Simulation summary

Crystal	Space group	System	Functional	Remark	Energy of formation [eV]
LaRuNAs	P4/nmm, no. 129	Va_La^{0} defect, relative to the pure elements, supercell of 32 atoms	hybrid DFT (HSE06)	doubtful: it includes the strain energy of another functional's geometry	4.68
Ta2NbWS8	P3m1, no. 156	Va_S^{0} defect (site 8 of 8), relative to the pure elements, supercell of 48 atoms	r²SCAN+rVV10	-	3.99
Hf2In4Ga	P4/mbm, no. 127	Va_Ga^{0} defect, relative to the pure elements, supercell of 28 atoms	DFT (r2SCAN)	-	2.30
Ba3Sc2Cu2O5S2	I4/mmm, no. 139	Sc_Cu^{0} defect, relative to the pure elements, supercell of 28 atoms	r²SCAN+rVV10	-	0.18
InAl2Sb3	Pm	neutral Sb-on-In antisite (site 2 of 2), 48-atom cell, from the pure elements	r²SCAN+D3(BJ)-ATM	doubtful: it includes the strain energy of another functional's geometry	1.79
Mg6AuBi2	P-62m, no. 189	Au_Bi^{0} defect, relative to the pure elements, supercell of 27 atoms	hybrid DFT (HSE06)	doubtful: it includes the strain energy of another functional's geometry	0.06
Ba3Ir4In4	I-42m, no. 121	N_i^{0} defect, relative to the pure elements, supercell of 33 atoms	PET-OMat-S (machine-learned potential)	-	0.53
Sc4PdZnAl2	R-3m	neutral Sc-on-Zn antisite, 32-atom cell, from the pure elements	DFT (PBEsol)	-	1.20
Ni7GaP2	I4/mmm, no. 139	Va_P^{0} defect, relative to the pure elements, supercell of 50 atoms	DFT (r2SCAN)	-	3.37
YIn3Te4	R-3m	neutral In interstitial, 32-atom cell, from the pure elements	DFT (LDA)	doubtful: it includes the strain energy of another functional's geometry	0.43
V3Pd2	I4/mmm, no. 139	Va_V^{0} defect (13-fold site), 25-site supercell, μ_V at the V-rich limit	DFT (PBEsol)	-	2.43
Ba2TiTaO6	Fm-3m, no. 225	Va_Ti^{0} defect, relative to the pure elements, supercell of 40 atoms	DFT (r2SCAN)	-	5.16
Nb2RuPd5	Pbam	neutral Ru vacancy, 32-atom cell, from the pure elements	DFT (r2SCAN)	-	2.43
Pd3AuSn2Sb6	R-3, no. 148	Pd_i^{0} defect, relative to the pure elements, supercell of 24 atoms	MS0	doubtful: it includes the strain energy of another functional's geometry	0.22
HfZrSn2S8	I-4m2	neutral Hf interstitial, 24-atom cell, from the pure elements	rev-vdW-DF2	doubtful: it includes the strain energy of another functional's geometry	-1.77
Pd2AuSn4	R-3m, no. 166	Au_Pd^{0} defect, relative to the pure elements, supercell of 28 atoms	DFT (PBEsol)	-	0.81
Ga6NP3As2	P1	neutral As vacancy (site 1 of 2), 24-atom cell, from the pure elements	N12	doubtful: it includes the strain energy of another functional's geometry	2.19
CoTeI	Pmmn	neutral I vacancy, 24-atom cell, from the pure elements	rVV10	-	2.06
Ba2PdSe	R-3m, no. 166	Va_Ba^{0} defect, relative to the pure elements, supercell of 28 atoms	mBEEF	doubtful: it includes the strain energy of another functional's geometry	4.93
Cd7HgS2Se6	P3m1, no. 156	Hg_S^{0} defect (next to 3 Cd and 1 Hg), relative to the pure elements, supercell of 32 atoms	r²SCAN+D3(BJ)	doubtful: it includes the strain energy of another functional's geometry	3.48
Cs2FeNiC6N6	Fm-3m, no. 225	Va_Cs^{0} defect, relative to the pure elements, supercell of 32 atoms	DFT (PBEsol)	-	4.00
HfAgZn14	Amm2, no. 38	Va_Zn^{0} defect (next to 1 Ag, 1 Hf and 12 Zn), relative to the pure elements, supercell of 32 atoms	SevenNet-0 (machine-learned potential)	-	0.56
La2AsTe	R-3m, no. 166	Va_As^{0} defect, relative to the pure elements, supercell of 28 atoms	DFT (PBEsol)	-	3.99
SnTiNb2S8	-	Va_S^{0} defect (site 6 of 8) in a sheet, relative to the pure elements, supercell of 36 atoms	DFT (r2SCAN)	-	0.89